According to a search for surface states (r²SCAN+rVV10), BaPbS2 [P21/c] has a calculated extent of unoccupied surface states into the band gap of 0.00 eV, a calculated energy by which filled surface states extend into the bandgap of 0.00 eV and a calculated energy range of the band gap covered by surface states of 0.00 eV.

At the a search for surface states (r²SCAN) level, BaMg3Ga2Ge2O10Cl2 [P-1] shows a calculated extent of unoccupied surface states into the band gap of 0.07 eV, a calculated energy by which filled surface states extend into the bandgap of 0.02 eV and a calculated energy range of the band gap covered by surface states of 0.09 eV.

According to a search for surface states (r²SCAN), Cu2Al2Te3Se [P2221] (remark: may differ on a face or cut of like energy) has a calculated extent of unoccupied surface states into the band gap of 0.27 eV, a calculated energy by which filled surface states extend into the bandgap of 0.00 eV and a calculated energy range of the band gap covered by surface states of 0.27 eV.

At the a search for surface states (r²SCAN) level, ordered In0.25Ga0.75N [P-43m] shows a calculated extent of unoccupied surface states into the band gap of 0.00 eV, a calculated energy by which filled surface states extend into the bandgap of 0.12 eV and a calculated energy range of the band gap covered by surface states of 0.12 eV.

At the a search for surface states (r²SCAN+rVV10) level, ordered Mg0.125Cd0.875Te [F-43m] shows a calculated extent of unoccupied surface states into the band gap of 0.00 eV, a calculated energy by which filled surface states extend into the bandgap of 0.01 eV and a calculated energy range of the band gap covered by surface states of 0.01 eV.

According to a search for surface states (r²SCAN), AgGaSi3H2Cl3 [C2/m] has a calculated extent of unoccupied surface states into the band gap of 0.00 eV, a calculated energy by which filled surface states extend into the bandgap of 0.00 eV and a calculated energy range of the band gap covered by surface states of 0.00 eV.

According to a search for surface states (r²SCAN+rVV10), Cu2MgSiTe4 [I-42m] has a calculated extent of unoccupied surface states into the band gap of 0.03 eV, a calculated energy by which filled surface states extend into the bandgap of 0.00 eV and a calculated energy range of the band gap covered by surface states of 0.03 eV.

According to a search for surface states (r²SCAN), Cu2Ga2W3MoO16 [Pc] (remark: may differ on a face or cut of like energy) has a calculated extent of unoccupied surface states into the band gap of 0.00 eV, a calculated energy by which filled surface states extend into the bandgap of 0.00 eV and a calculated energy range of the band gap covered by surface states of 0.00 eV.

At the a search for surface states (r²SCAN+rVV10) level, PoO(TeO3) [Pnma] (remark: may differ on a face or cut of like energy) shows a calculated extent of unoccupied surface states into the band gap of 0.06 eV, a calculated energy by which filled surface states extend into the bandgap of 0.00 eV and a calculated energy range of the band gap covered by surface states of 0.06 eV.

At the a search for surface states (r²SCAN) level, CaSiAs2 [I-42d] shows a calculated extent of unoccupied surface states into the band gap of 0.43 eV, a calculated energy by which filled surface states extend into the bandgap of 0.00 eV and a calculated energy range of the band gap covered by surface states of 0.43 eV.

At the a search for surface states (r²SCAN) level, clinoenstatite-type MgGeO3 (remark: may differ on a face or cut of like energy) shows a calculated extent of unoccupied surface states into the band gap of 0.00 eV, a calculated energy by which filled surface states extend into the bandgap of 0.12 eV and a calculated energy range of the band gap covered by surface states of 0.12 eV.

According to a search for surface states (r²SCAN+rVV10), CaMg2Te3 [P63/mmc] (remark: may differ on a face or cut of like energy) has a calculated extent of unoccupied surface states into the band gap of 0.00 eV, a calculated energy by which filled surface states extend into the bandgap of 0.00 eV and a calculated energy range of the band gap covered by surface states of 0.00 eV.

According to a search for surface states (r²SCAN), La2Ti2SiO9 [C2/m] (remark: may differ on a face or cut of like energy) has a calculated extent of unoccupied surface states into the band gap of 0.00 eV, a calculated energy by which filled surface states extend into the bandgap of 0.36 eV and a calculated energy range of the band gap covered by surface states of 0.36 eV.

According to a search for surface states (r²SCAN+rVV10), Ag2MgSn2Cl8 [P-1] (remark: may differ on a face or cut of like energy) has a calculated extent of unoccupied surface states into the band gap of 0.00 eV, a calculated energy by which filled surface states extend into the bandgap of 0.04 eV and a calculated energy range of the band gap covered by surface states of 0.04 eV.

According to a search for surface states (r²SCAN+rVV10), Ag2ZnBe3Al2Te8 [P-4] (remark: may differ on a face or cut of like energy) has a calculated extent of unoccupied surface states into the band gap of 0.17 eV, a calculated energy by which filled surface states extend into the bandgap of 0.06 eV and a calculated energy range of the band gap covered by surface states of 0.23 eV.

According to a search for surface states (r²SCAN+rVV10), Mg3Be4Te7 [C2] (remark: may differ on a face or cut of like energy) has a calculated extent of unoccupied surface states into the band gap of 0.08 eV, a calculated energy by which filled surface states extend into the bandgap of 0.00 eV and a calculated energy range of the band gap covered by surface states of 0.08 eV.